Computed values

SiH3Cl* -> SiH3* + Cl* on IrSi(011) with Si termination, in the b < a < c setting
functional: r2SCAN+rVV10//rev-vdW-DF2
remark: not checked against measurements
reaction energy E_rxn, non-interacting separate adsorbates: -1.96 eV

bare TiN(100), reaction [C6H6N]* + Mo(PhEt)2 → [C6H6N]Mo(PhEt)* + PhEt (Mo(PhEt)2 = bis(ethylbenzene)molybdenum) at a full inhibitor layer of aniline (bound by aniline → C6H6N* + ½ H2; 4.5 per nm²), 1.78 nm² cell, gas at 10 Pa
functional: transition-state theory on rev-vdW-DF2//r2SCAN+rVV10
remark: not checked against measurements; a structure isn't fully relaxed; from a constrained structure, not a true saddle; the final products' energy is unknown; with estimated vibrations
log₁₀ of the net reaction rate per surface site (s⁻¹) at 150 °C, side reactions ignored: -70.1
log₁₀ of the net reaction rate per surface site (s⁻¹) at 250 °C, side reactions ignored: -57.1
log₁₀ of the net reaction rate per surface site (s⁻¹) at 350 °C, side reactions ignored: -48.2

e + SiCl3(NSi2H6) → Cl + SiCl2(NSi2H6)+ + 2e (dissociative ionization, gas phase)
functional: PBE0-D3(BJ)//ωB97X-D3(BJ)
remark: not checked against measurements
thermochemical threshold at 0 K: 11.63 eV

amorphous HfO2 with 6.7 OH per nm², O atom (bonded to C, and to 2 Hf of the surface) of intact adsorbed butanal, coverage 0.84 per nm²
functional: PBEsol ΔSCF on r2SCAN+rVV10 geometries
remark: not checked against measurements; one small patch, and a learned potential made the glass; a bond of the surface opens
core-level O 1s binding-energy shift (relative to O bonded to C in gaseous butanal): -2.31 eV

HfF4(100) facet, ligand transfer F* + SiCl4 → Cl* + SiFCl3, which hands Cl to a top Hf atom (originally bonded to 6 F), surface unit cell of 1.52 nm²
functional: transition-state theory on ωB97M-V//r2SCAN+rVV10
remark: r2SCAN+rVV10 missed its lab check on barriers
log10 of the rate per vacant site in s⁻¹ for barrier crossing from the gas phase, 1 Torr and 150 °C: -3.4
log10 of the rate per vacant site in s⁻¹ for barrier crossing from the gas phase, 1 Torr and 250 °C: -2.6
log10 of the rate per vacant site in s⁻¹ for barrier crossing from the gas phase, 1 Torr and 350 °C: -2.1
log10 of the surface reaction rate constant in s⁻¹ at 150 °C, from the adsorbed state: 1.6
log10 of the surface reaction rate constant in s⁻¹ at 250 °C, from the adsorbed state: 3.5
log10 of the surface reaction rate constant in s⁻¹ at 350 °C, from the adsorbed state: 4.8

α-quartz silica in P3221, As on the Si site, charge -1, atom: O with 1 Si at 1.57 Å and 1 As at 1.94 Å, 1.9 Å from the defect
functional: r2SCAN ΔSCF
remark: such values missed their lab check
change in oxygen 1s binding energy from its perfect-crystal value: -3.25 eV
O 1s initial-state CLS vs. defect-free bulk: -2.50 eV
final-state contribution to the O 1s core-level shift relative to the perfect crystal: -0.75 eV

a-InGaZnO4 (cooling rate 270 K/ps), O atom (bonded to 2 In and 2 Zn; 2.85 Å from the defect) at interstitial H (charge +1; as a hydroxyl; nearest metals Zn at 2.3 Å, In at 2.6 Å, Ga at 2.6 Å, Zn at 2.7 Å and In at 3.0 Å)
functional: LAK on r2SCAN geometries
remark: such values missed their lab check; a learned potential made the glass
¹⁷O NMR quadrupolar coupling parameter C_Q: 2.24 MHz

the gas-phase ion-pair formation e⁻ + SbH2(NMe2) → SbH2⁻ + NMe2⁺ + e⁻
functional: CCSD(T)//ωB97X-D3(BJ)
remark: not checked against measurements; a ground state's spin is unsure; the ion is taken intact, though it has a lower isomer
thermochemical threshold at 0 K: 9.69 eV

chlorine interstitial defect in amorphous In-Ga-Zn oxide of metal composition In:Ga:Zn = 1:1:2, site that at charge -1 holds Cl as chloride bridging one Ga cation at 2.61 Å and two In cations at 2.62 and 2.70 Å, Fermi energy at the conduction band bottom, half of one Cl2 molecule as reference
functional: HISS
remark: a learned potential made the glass; not checked against measurements; one site in one model
energy of formation for charge state -1: -1.37 eV

Si-doped anatase TiO2 (3 Si replacing Ti per 8 f.u.), one SQS supercell relaxed to zero stress, P2 symmetry, parent anatase axes, a ≤ b
functional: PBEsol
remark: the same calculation in r2SCAN+rVV10 missed its lab check
frequency of the soft mode polarized along a: 350 cm-1
frequency of the soft mode polarized along b: 350 cm-1
ω_soft (E ∥ c): 422 cm-1
fractional soft-mode contribution to ε_ion along a: 0.11
fraction of the b-axis ionic permittivity due to the soft mode: 0.11
fractional soft-mode contribution to ε_ion along c: 0.34

NiSi in Pnma, free-standing 0.67 nm thick (010) film, 4 atomic layers, with 3.5 O atoms/nm² adsorbed in an ordered layer on the top face
functional: RPBE on rescaled r2SCAN geometries
remark: not checked against measurements
oxygen adsorption energy ΔE_ads per adatom (referenced to ½ O2, negative if favorable, without zero-point correction): -3.26 eV

thermal ALD of Ru on Ru(0001) using Ru(dmbd)(CO)3 and N2H4, doses: 10 Pa for 2 s then 100 Pa for 10 s, with 5 s purges, dmbd: 2,3-dimethylbutadiene
functional: a mean-field microkinetic model on rev-vdW-DF2 (worse than guessing on published processes)
remark: this model missed its lab check; the model has no sink for the precursor's carbon, so any that stays limits growth; the precursor may go on decomposing, so the real window may end far lower; the film may be impure
ALD window lower temperature limit, 50–400 °C scan: 325 °C

a-InGaO (In:Ga = 2:1), O atom (bonded to 3 In and 1 Ga; to 2 In and 1 Ga without the defect; 2.70 Å from the defect) at an O vacancy holding two H (charge +2; as one H on metal and a hydroxyl; the missing O was bonded to 3 In and 1 Ga; nearest metals In at 2.1 Å, Ga at 2.1 Å, In at 2.4 Å, In at 2.6 Å and In at 3.3 Å)
functional: LAK on r2SCAN geometries
remark: such values missed their lab check; a learned potential made the glass
¹⁷O NMR quadrupolar coupling parameter C_Q: 3.07 MHz

gas-phase dipolar dissociation e⁻ + WS → W⁺ + S⁻ + e⁻
functional: PBE0-D3(BJ)//ωB97X-D3(BJ)
remark: not checked against measurements; a ground state's spin is unsure
thermochemical threshold at 0 K: 10.47 eV

gas-phase ion-pair formation e⁻ + CoCp(CNMe) → Co(CNMe)⁺ + Cp⁻ + e⁻, CNMe: methyl isocyanide
functional: r2SCAN-D4//ωB97X-D3(BJ)
remark: not checked against measurements
thermochemical threshold at 0 K: 8.19 eV

decomposition of adsorbed Al(CH3)3I to adsorbed Al(CH3)2I and adsorbed CH3 on the Cu(111) surface
functional: r2SCAN+rVV10//rev-vdW-DF2
remark: this method puts whole depositions too far uphill; an adsorbate has partly split
reaction energy E_rxn, non-interacting separate adsorbates: -0.54 eV